First-principles data

Within RPBE//rev-vdW-DF2, decomposition of adsorbed Ir(CO)3 to adsorbed Ir(CO)2 and adsorbed CO on the Ir(100) surface is found to have an activation energy from the adsorbed reactant of 0.02 eV.